First-principles data

InGaP2 [Cmmm] (at 1.5 GPa) was studied in DFT-PBEsol (remark: doubtful), where its mean electronic relative permittivity equals 10.10 and its long-wavelength refractive index (mean over directions) equals 3.178.
Within DFT-PBEsol, Cd<sub>6</sub>S<sub>5</sub>Se [P3m1, #156] (remark: doubtful) is found to have a mean electronic relative permittivity of 6.667, a mean lattice thermal conductivity at 300 K of 7.400 W/(m K), a lattice thermal conductivity across the c axis at 300 K of 7.966 W/(m K), a lattice thermal conductivity along the c axis at 300 K of 6.269 W/(m K), a mean lattice thermal conductivity at 300 K with a single isotope of each element of 7.657 W/(m K) and a long-wavelength refractive index (mean over directions) of 2.582.
SiGe [P21] was studied in AM05 (remark: doubtful), where its mean electronic relative permittivity equals 27.19 and its long-wavelength refractive index (mean over directions) equals 5.214.
Within DFT-PBEsol, Ba<sub>2</sub>In<sub>2</sub>O<sub>5</sub> [P4/mmm, #123] (remark: doubtful) is found to have a mean electronic relative permittivity of 5.317 and a long-wavelength refractive index (mean over directions) of 2.306.
Within AK13, MgSnF<sub>6</sub> [C2/m, #12] is found to have a mean electronic relative permittivity of 1.815 and a long-wavelength refractive index (mean over directions) of 1.347.
NaLiSrSiO<sub>4</sub> [I-4, #82] was studied in DFT (LDA), where its mean electronic relative permittivity equals 3.012, its long-wavelength refractive index (mean over directions) equals 1.736 and its birefringence (extraordinary less ordinary index) equals 0.028.
Within SOGGA, FrBiCl6 [R-3] (remark: doubtful) is found to have a mean electronic relative permittivity of 3.889 and a long-wavelength refractive index (mean over directions) of 1.972.
ordered ZnSiP<sub>0.5</sub>As<sub>1.5</sub> [C2, #5] ((001) plane strained biaxially by +3%, remaining dimensions unchanged) was studied in DFT-PBEsol (remark: doubtful), where its mean electronic relative permittivity equals 13.06 and its long-wavelength refractive index (mean over directions) equals 3.615.
Within DFT-PBEsol, K2LiAlH6 [Fm-3m] is found to have a mean electronic relative permittivity of 3.674, a long-wavelength refractive index (mean over directions) of 1.917 and a birefringence (extraordinary less ordinary index) of 0.000.
Within DFT (r2SCAN), Ca3MgPSbI2 [Pm] (on the lattice of Ca3MgPAsI2) (remark: doubtful) is found to have a mean electronic relative permittivity of 6.133 and a long-wavelength refractive index (mean over directions) of 2.477.
CdZn3S4 [R3m] (at 6 GPa) was studied in r2SCAN+D3(BJ)-ATM, where its mean electronic relative permittivity equals 5.484, its long-wavelength refractive index (mean over directions) equals 2.342 and its birefringence (extraordinary less ordinary index) equals 0.052.
ZnC<sub>4</sub>H<sub>4</sub>S<sub>4</sub> [C2, #5] was studied in DFT-PBEsol, where its mean electronic relative permittivity equals 3.873 and its long-wavelength refractive index (mean over directions) equals 1.968.
Cu4TiTe4 [I-42m] (at 8 GPa) was studied in DFT-PBEsol (remark: doubtful), where its mean electronic relative permittivity equals 14.96 and its long-wavelength refractive index (mean over directions) equals 3.868.
Within DFT-PBEsol, Li<sub>2</sub>SrSnTe<sub>2</sub>Se<sub>2</sub> [Fmm2, #42] (remark: doubtful) is found to have a mean electronic relative permittivity of 7.699 and a long-wavelength refractive index (mean over directions) of 2.775.
MgIn<sub>2</sub>SnO<sub>6</sub> [R3, #146] (ε_[1-100] = -0.5%, uniaxial) was studied in r2SCAN+D3(BJ), where its mean electronic relative permittivity equals 4.009 and its long-wavelength refractive index (mean over directions) equals 2.002.
Rb<sub>2</sub>SrSe<sub>2</sub>O<sub>8</sub> [R-3m, #166] was studied in DFT-PBEsol, where its mean electronic relative permittivity equals 2.863, its long-wavelength refractive index (mean over directions) equals 1.692 and its birefringence (extraordinary less ordinary index) equals -0.029.